First-principles data

Q: What does DFT (LDA) give for Ag₂Cu₄AsPS₈ (Pm, monoclinic) (remark: doubtful: it includes the strain energy of another functional's geometry)?
A: The formation energy is -0.3 eV atom⁻¹.

Task: estimate the r²SCAN+rVV10 result for Pb₃Zn₂Se₅ (R3m, rhombohedral) (under biaxial strain of +2% in the (0001) plane) (remark: without LO-TO splitting).
Answer: highest Γ-point phonon frequency 241 1/cm